Computed values

compound & space group & theory & Bader volume averaged over Ba sites [Å^3] & Bader volume averaged over Sb sites [Å^3] & Bader volume averaged over P sites [Å^3] & Bader volume averaged over Br sites [Å^3] \\
\hline
Ba$_8$SbP$_3$Br$_4$ & R$\bar{3}$m & r2SCAN+rVV10 & 30.3 & 54.7 & 44.8 & 44.5 \\